DFT results

At the SOGGA level, HfZrSiGeO8 (space group I-4m2) shows a mean electronic relative permittivity of 4.249, a long-wavelength refractive index (mean over directions) of 2.061 and a birefringence (extraordinary less ordinary index) of 0.084. According to MACE-MPA-0 (machine-learned potential), Cd_In (site 1 of 2) in hexagonal Au13 In3 (space group P-6m2) (1 of 6 replaced) has a substitution energy of -0.1 eV. At the SevenNet-l3i5 (machine-learned potential) level, hexagonal Ge2 Pd3 Si1 Ti3 (space group P-62m) shows a lowest optical phonon at the zone centre (negative if imaginary) of 80.98 cm⁻¹. At the r²SCAN+SOC level, Au_Pt in hexagonal Pt1 Ru4 (space group P6_3/mmc) (x_Au = 25%) shows a density of states within about 0.4 eV of the Fermi level of 0.904 states/eV per atom. According to r²SCAN, hexagonal Cd1 Cu3 Mg1 Si1 (space group P6_3mc) has a volume of 14 Å³/atom. According to r²SCAN+D3(BJ), a sheet of SnZnS2 (space group Cm) (2 layers) has an electron effective mass of 0.40 m_e. At the GGA-PBEsol level, ZrTi2C3 (space group I4/mmm) shows a density of states within about 0.4 eV of the Fermi level of 0.160 states/eV per atom. At the HSE06 level, Li_Mo in A15 Mo3Pt (1 of 24 replaced) shows a density of states within about 0.4 eV of the Fermi level of 0.720 states/eV per atom. At the HSE06 level, C_B in tetragonal B2 Rh5 Sc2 Si1 (space group P4/mbm) (1 of 8 replaced) shows a substitution energy of 2.3 eV. At the r²SCAN level, Ni_Sb⁰ (site 3 of 3) in tetragonal La2 Mg1 Ni3 Sb4 (space group P-4m2) (30-atom host supercell, chemical potentials taken from the elemental phases) shows a formation energy of 2.3 eV. According to PBEsol+D3(BJ), a cubic Ca1 Ge1 Sr1(110) slab (space group F-43m) (film 13.0 angstroms in thickness) has an electron affinity of 2.3 eV. At the HSEsol level, a tetragonal Ag1 Y5(110) slab (space group P4/mmm) (film 10.0 angstroms in thickness) shows a work function of 2.8 eV. At the HSE06 level, a tetragonal F1 Nb1 O3 Rb2(100) slab (space group I4mm) (film 4.0 angstroms in thickness) shows a mean distance to the nearest neighbour of 2.160 Å, a distance between the film's outermost nuclei of 2.930 Å and a shortest distance between two atoms of 1.775 Å. According to r²SCAN, Y_Cr in A15 Cr3Rh (1 of 24 replaced) (remark: doubtful) has a density of states within about 0.4 eV of the Fermi level of 0.927 states/eV per atom, a spin polarisation near the Fermi level of 3.57 %, a net spin moment of the cell of 4.809 μB and a largest spin moment on one atom of 3.031 μB. According to GGA-PBEsol, tetragonal Ag2 Al1 Zn5 (space group I4/mmm) has a density of states within about 0.4 eV of the Fermi level of 0.291 states/eV per atom. At the r²SCAN+D3(BJ) level, V_Ti⁰ in orthorhombic Cl1 I2 Ti1 (space group Ama2) (32-atom simulation cell) (remark: doubtful: the average over energy may be far from the value at the Fermi level itself, and can even change the other way) shows a density of states within about 0.4 eV of the Fermi level of 0.356 states/eV per atom and a spin polarisation near the Fermi level of 54.90 %.